{"formula": "wurtzite AlN", "case": "lithium-for-aluminum substitution complexed with an yttrium-for-aluminum substitution, charge -1, spin 1/2, about Cs symmetry, nucleus: Al with 4 N at 1.84 to 1.91 Å, 1.84 Å from the atom with the most spin, mean of 2 alike", "xc": "r2SCAN on HSE06 geometries", "remark": "the isotropic part lacks core polarization", "²⁷Al isotropic hyperfine coupling constant [MHz]": -24.5, "²⁷Al dipolar hyperfine coupling b (A_∥ = a_iso + 2b) [MHz]": 0.62}
{"formula": "corundum (Al₂O₃)", "case": "carbon-for-oxygen substitution complexed with a gallium-for-aluminum substitution, charge 0, spin 1, about C1 symmetry, nucleus: Al with 5 O at 1.85 to 1.99 Å and 1 C at 1.94 Å, 1.94 Å from the atom with the most spin", "xc": "r2SCAN on HSE06 geometries", "remark": "the isotropic part lacks core polarization", "²⁷Al isotropic hyperfine coupling constant [MHz]": 3.34, "²⁷Al dipolar hyperfine coupling b (A_∥ = a_iso + 2b) [MHz]": 3.77}